Simulation summary

## IrRu [P4/mmm, #123]
SevenNet-l3i5 (machine-learned potential) results
frequency of the lowest Γ-point optical mode (negative values denote imaginary frequencies): 111.4 1/cm

## BaAlSi [P-6m2], -0.5% biaxial strain in the (0001) plane
AM05 results
frequency of the lowest Γ-point optical mode (negative values denote imaginary frequencies): 110.3 1/cm

## willemite-II trisilicon tetranitride, +2% uniaxial strain along [001], other dimensions held
DFT-PBE results
frequency of the lowest Γ-point optical mode (negative values denote imaginary frequencies): 276.0 1/cm
average ε∞: 4.738
n∞ (orientational average): 2.177
Δn (ne − no): 0.009
experiment: unstrained Si3N4 (amorphous): electronic permittivity 4.2, refractive index 2.05 (infrared)

## TiTaSe₄ [P-6m2, #187]
PBE+D3(BJ) results
frequency of the lowest Γ-point optical mode (negative values denote imaginary frequencies): 31.93 1/cm

## ordered Cd₀.₅Zn₀.₅O [P3m1, #156], -2.25% biaxial strain in the (0001) plane, other dimensions held
DFT (LDA) results
frequency of the lowest Γ-point optical mode (negative values denote imaginary frequencies): 50.46 1/cm

## ordered Ti₀.₅Zr₀.₅O₂ [Cmmm, #65], on the lattice of HfZrO4
DFT-PBEsol results
frequency of the lowest Γ-point optical mode (negative values denote imaginary frequencies): -288.2 1/cm

## ordered W₀.₂₅Mo₀.₇₅S₂ [Pmm2, #25]
GFN1-xTB (tight binding) results
remark: doubtful: it relaxed to a cell whose proportions differ from the given one's by over 8%
frequency of the lowest Γ-point optical mode (negative values denote imaginary frequencies): 21.49 1/cm

## rhombohedral tetraaluminium tricarbide, +3% biaxial strain in the (0001) plane
PET-MAD-S 1.6+D3(BJ) (machine-learned potential) results
frequency of the lowest Γ-point optical mode (negative values denote imaginary frequencies): 175.0 1/cm

## Ag₇Nb [Im-3m, #229]
DFT-PBE results
frequency of the lowest Γ-point optical mode (negative values denote imaginary frequencies): -55.28 1/cm

## Re₂ZrHfSi₂ [P-62m, #189]
SevenNet-0 (machine-learned potential) results
frequency of the lowest Γ-point optical mode (negative values denote imaginary frequencies): 58.02 1/cm

## Ti₂ZrPb₃O₉ [P-3m1, #164]
SevenNet-l3i5 (machine-learned potential) results
frequency of the lowest Γ-point optical mode (negative values denote imaginary frequencies): -132.5 1/cm

## Au2SnTe3 [Imm2]
PET-MAD-S 1.6 (machine-learned potential) results
frequency of the lowest Γ-point optical mode (negative values denote imaginary frequencies): 18.69 1/cm